| compound | case | method | remark | binding energy to the surface (negative if bound) [eV] |
|---|---|---|---|---|
| AsCl3 adsorbed on hydroxylated α-cristobalite SiO2(101) with 4.9 single Si–OH groups per nm² | coverage 0.61 per nm², intact | rev-vdW-DF2//r2SCAN+rVV10 | the same calculation in r2SCAN+rVV10 missed its lab check | -0.51 |
| dicobalt hexacarbonyl tert-butylacetylene adsorbed on Si(100)-(2×1), with one Cl on each dimer atom | coverage 0.42 per nm², intact | rev-vdW-DF2//r2SCAN+rVV10 | not checked against measurements | -0.55 |
| SnCl4 adsorbed on amorphous Al2O3 with 7.2 OH per nm² | coverage 0.90 per nm², intact | RPBE-D3//r2SCAN+rVV10 | not checked against measurements; one small patch, and a learned potential made the glass; the surface is metastable, as it has a lower form | -1.12 |
| C2H6/β-Si3N4(0001) adsorption system with site densities of 6.0 per nm² for OH and 6.0 per nm² for NH | coverage 0.67 per nm², intact | rev-vdW-DF2//r2SCAN+rVV10 | not checked against measurements; the surface is metastable, as it has a lower form | -0.21 |